DFT results

vdW-DF-C09 run on Cr1 P1 S4 (space group C2/m, #12), Sb-for-P substitution, 1 in 6 finished: net spin magnetization integrated over the cell = 18 μ_B, largest atomic spin magnetic moment = 2.950 μ_B
rMS-RPBEl run on Cr1 F5 S1 Zn1 (space group P1, #1), Al-for-Zn substitution (4-fold site), 1 in 4 (remark: doubtful: the run may have ended in a false, metastable or unconverged electronic or spin state) finished: net spin magnetization integrated over the cell = 13 μ_B
DFT (PBEsol) run on Br3 Cu2 Hg1 I1 (space group P1, #1), Se-for-I substitution, 1 in 5 (remark: doubtful) finished: net spin magnetization integrated over the cell = 0.309 μ_B, largest atomic spin magnetic moment = 0.054 μ_B
TM run on Cd2Hg5Te7 (space group I-4m2), neutral Hg vacancy (site 3 of 3), 28-atom cell (remark: doubtful) finished: net spin magnetization integrated over the cell = 0.307 μ_B, largest atomic spin magnetic moment = 0.035 μ_B
r2SCAN meta-GGA run on Al1 In1 N4 Sc2 (space group P4/mmm, #123), neutral vacant Sc site, 32-atom cell (remark: doubtful: the moment doesn't fit the electron count, so bands are partly filled on this k-mesh) finished: net spin magnetization integrated over the cell = 1.825 μ_B, largest atomic spin magnetic moment = 0.568 μ_B
DFT (PBEsol) run on Al6P4AsSb (space group Pm), neutral P vacancy (site 2 of 4), 48-atom cell finished: net spin magnetization integrated over the cell = 1 μ_B, largest atomic spin magnetic moment = 0.107 μ_B
BEEF-vdW run on Al7 As2 Sb5 (space group R3m, #160), Pb-for-Al substitution (site 3 of 7), 1 in 21 (remark: doubtful) finished: net spin magnetization integrated over the cell = 0.334 μ_B, largest atomic spin magnetic moment = 0.038 μ_B
r2SCAN meta-GGA run on Cu3Au-type MnNi3, Cr-for-Ni substitution, 1 in 24 (remark: doubtful) finished: net spin magnetization integrated over the cell = 45.91 μ_B
rev-vdW-DF2 run on Hf3 Mn8 Nb1 (space group P3m1, #156), Mo-for-Hf substitution (next to 1 Hf, 12 Mn and 3 Nb), 1 in 9 (remark: doubtful) finished: net spin magnetization integrated over the cell = 3.536 μ_B
SOGGA run on Ag2 Cr3 S8 Ta1 (space group P2/m, #10), neutral vacant S site (next to 2 Ag and 3 Cr), 28-atom cell (remark: not the ground state) finished: net spin magnetization integrated over the cell = 18 μ_B, largest atomic spin magnetic moment = 2.884 μ_B
r2SCAN meta-GGA run on W2Mo3Se10, P substituting for Se (site 2 of 5) in a sheet, 1 in 20 finished: net spin magnetization integrated over the cell = 1 μ_B
vdW-DF run on Al4 In2 P3 Sb3 (space group P3m1, #156), Cd-for-In substitution (next to 3 P and 1 Sb), 1 in 8 (remark: doubtful) finished: net spin magnetization integrated over the cell = 0.000 μ_B, largest atomic spin magnetic moment = 0.000 μ_B
r2SCAN meta-GGA run on In2AlPAs2 (space group P1), Si substituting for Al (next to 4 As), 1 in 4 (remark: doubtful) finished: net spin magnetization integrated over the cell = 0.274 μ_B, largest atomic spin magnetic moment = 0.047 μ_B
r2SCAN meta-GGA run on Se3 Te1 Zn4 (space group Amm2, #38), neutral vacant Zn site (next to 3 Se and 1 Te), 32-atom cell (remark: doubtful: the moment doesn't fit the electron count, so bands are partly filled on this k-mesh) finished: net spin magnetization integrated over the cell = 1.115 μ_B, largest atomic spin magnetic moment = 0.255 μ_B
HSE06 hybrid DFT run on Mn1 Pt9 Sc2 (space group P4/mmm, #123), neutral O interstitial, 24-atom cell finished: net spin magnetization integrated over the cell = 11.24 μ_B, largest atomic spin magnetic moment = 4.303 μ_B
r2SCAN meta-GGA run on GaPSe4 (space group P-42c), As substituting for Se, 1 in 32 finished: net spin magnetization integrated over the cell = 1 μ_B, largest atomic spin magnetic moment = 0.162 μ_B